Computed values

When La substituting for Ba in Ba2MgPd4In3 [C222] (1 in 6) is calculated with PBEsol, the substitutional energy is -0.21 eV.
We ran r2SCAN on Bi substituting for Zr in SrZrGeO5 [C2/c] (1 in 4) and found that its M_tot per cell is 1 μB and its maximum site-projected spin moment is 0.206 μB.
When the neutral Ga(La) defect in LaSc2Ga2 [I4/mmm] (25-atom supercell, referenced to the pure elements) is calculated with HSE06 (remark: doubtful: it includes the strain energy of another functional's geometry), the defect formation enthalpy ΔHf is 3.63 eV.
We ran HSEsol on TiIrRh [P2/c] and found that its electronic DOS in a window of about ±0.4 eV centered on the Fermi energy is 0.443 states/eV per atom.